Computed values

Formula	Space group	Case	Functional	Remark	Result
rhombohedral LuIn2GaO6	R3	F dopant on an O site (site 1 of 2), 1 in 24	DFT-PBE	-	lattice constant a 5.490 Å; lattice constant c 14.66 Å; mean distance from the doped site to its 4 nearest neighbours 2.350 Å; change in volume per atom 1.548 %
triclinic Ge5C	P-1	neutral C monovacancy, 24-atom cell	GFN1-xTB (tight binding)	-	density of states within about 0.4 eV of the Fermi level 0.236 states/eV per atom
tetragonal GeScBiTe4	I-4m2	-	DFT-PBEsol	-	volume 30.6 Å³ per atom
Nb2MoN3	P-6m2	neutral Nb-on-Mo antisite, 24-atom cell, from the pure elements	MACE-MPA-0 (machine-learned potential)	-	defect formation energy -1.22 eV
rhombohedral HfTaO4	R-3m	-	DFT-PBE	-	energy of formation -2.81 eV per atom
WMoN2	Pnnm	(100) surface, 7.3 Å film	DFT (LDA)	-	mean distance to the nearest neighbour 2.087 Å; distance between the film's outermost nuclei 6.158 Å; shortest distance between two atoms 2.059 Å
(001) tetragonal Mg2ZnO3 surface	I4/mmm	6.3 Å film	DFT-PBEsol	-	mean distance to the nearest neighbour 2.094 Å; distance between the film's outermost nuclei 4.301 Å; shortest distance between two atoms 2.068 Å
trigonal ZrSiC2	P3m1	P dopant on a C site (site 6 of 6), 1 in 18	RPBE	doubtful: it includes the strain energy of another functional's geometry	substitution energy -0.84 eV
hexagonal MoRu	P-6m2	-	DFT (LDA)	-	density of states within about 0.2 eV of the Fermi level 0.932 states/eV per atom; mean Fermi velocity 4.909 10⁵ m/s
(11-20) rhombohedral Zn2PI surface	R3m	4.0 Å film	HSE06@PBE	-	electron affinity 2.94 eV
diamond (C)	-	(111) slab, 6.2 Å film, hydrogen-capped	AM05	doubtful: it includes the strain energy of another functional's geometry	surface energy relative to the bulk and H2 molecules -0.770 J/m²
(11-20) rhombohedral Sn2CGe surface	R3m	5.8 Å film	DFT (LDA)	-	mean distance to the nearest neighbour 2.172 Å; distance between the film's outermost nuclei 4.983 Å; shortest distance between two atoms 1.425 Å